According to PBE, the point defect C_N (next to 1 Al and 4 Sc) in ScAl2N3 [P-3m1] (on 1 of 18 sublattice sites) has a maximum local spin moment of 0.304 Bohr magnetons. At the PBE level, the GeSiO4 (001) surface [P21] (7.1 Å slab) shows an average nearest-neighbor distance of 1.634 Å, a film thickness measured between the outermost atomic centers of 6.772 Å and a shortest interatomic distance d_min of 1.625 Å. According to PBEsol, the (010) surface of GeSi3 [Imm2] (6.4 Å film, hydrogen-capped) has an ionization energy of 4.62 eV. According to SevenNet-0 (machine-learned potential), HfZrMo4 [F-43m] has a volume per atom of 18.3 Å³ per atom.